Simulation summary

formula, symmetry, case, functional, result
BaSrHgPb, F-43m, -, PET-OMAD-S (machine-learned potential), softest optical mode frequency at q = 0 (negative if unstable) 34.79 cm^-1
ordered Cd₀.₇₅Hg₀.₂₅S₀.₅Te₀.₅, Pm, -, MACE-MPA-0 (machine-learned potential), softest optical mode frequency at q = 0 (negative if unstable) 27.33 cm^-1
PbBe3S3Se, Pmm2, -, PET-OMat-S (machine-learned potential), softest optical mode frequency at q = 0 (negative if unstable) 40.62 cm^-1
AsBrSe, P6₃mc, -, rev-vdW-DF2, softest optical mode frequency at q = 0 (negative if unstable) 22.95 cm^-1
Mo₆RuW₅, Immm, -, PET-OMat-S (machine-learned potential), softest optical mode frequency at q = 0 (negative if unstable) 99.03 cm^-1
Sn5STe4, R-3m, -, MACE-MPA-0 (machine-learned potential), softest optical mode frequency at q = 0 (negative if unstable) -37.22 cm^-1
Pb2HfNbO6, Fm-3m, -, SevenNet-l3i5 (machine-learned potential), softest optical mode frequency at q = 0 (negative if unstable) -83.93 cm^-1
As₂Ga₂NSb, Imm2, -, MACE-MPA-0 (machine-learned potential), softest optical mode frequency at q = 0 (negative if unstable) -31.68 cm^-1
TiMnFeGa, P-43m, -, MACE-MPA-0 (machine-learned potential), softest optical mode frequency at q = 0 (negative if unstable) 125.7 cm^-1
Cd3Zn2Se2Te3, Imm2, -, Stillinger-Weber (force field), softest optical mode frequency at q = 0 (negative if unstable) 42.36 cm^-1
ordered Sn₂SiTe₀.₅Se₀.₅, P6̄m2, -, PET-MAD-S 1.6 (machine-learned potential), softest optical mode frequency at q = 0 (negative if unstable) -37.05 cm^-1
Mg2LaTaO6, C2/m, -, MACE-MPA-0 (machine-learned potential), softest optical mode frequency at q = 0 (negative if unstable) -131.7 cm^-1
Au₃La₄Zn, Pmm2, -, SevenNet-0 (machine-learned potential), softest optical mode frequency at q = 0 (negative if unstable) 21.11 cm^-1
Ca₂O₃Pb, P3̄m1, -, DFT-PBEsol, "softest optical mode frequency at q = 0 (negative if unstable) 43.24 cm^-1; orientationally averaged electronic relative permittivity ε_r,∞ 5.441; directionally averaged long-wavelength refractive index 2.333; optical birefringence (extraordinary minus ordinary) -0.157"
FeZn₅Zr, P4/mmm, -, PET-OMat-S (machine-learned potential), softest optical mode frequency at q = 0 (negative if unstable) 64.21 cm^-1
SrSnSe2, Pmc21, -, MACE-MPA-0 (machine-learned potential), softest optical mode frequency at q = 0 (negative if unstable) 27.03 cm^-1
C₆H₉FO₄, P2₁2₁2₁, at 4 gigapascals, r2SCAN+D3(BJ), softest optical mode frequency at q = 0 (negative if unstable) 54.11 cm^-1
HfOTi₃, Pm3̄m, -, DFT-HSE06, softest optical mode frequency at q = 0 (negative if unstable) 158.1 cm^-1
GeC, P3m1, at 10 GPa, GFN1-xTB (tight binding), softest optical mode frequency at q = 0 (negative if unstable) 87.09 cm^-1
Nb7Ni, Im-3m, -, DFT-PBEsol, softest optical mode frequency at q = 0 (negative if unstable) 85.72 cm^-1
Cu₃Ta, Fm3̄m, -, DFT-PBEsol, softest optical mode frequency at q = 0 (negative if unstable) 158.6 cm^-1
La2TaNbO8, C2, -, SevenNet-l3i5 (machine-learned potential), softest optical mode frequency at q = 0 (negative if unstable) 95.60 cm^-1
YSc2AlN4, Cm, -, DFT-PBEsol, softest optical mode frequency at q = 0 (negative if unstable) 178.5 cm^-1
magnesium orthogermanate (Mg₂GeO₄), Imma, -, rigid-ion Morse (force field), softest optical mode frequency at q = 0 (negative if unstable) 150.9 cm^-1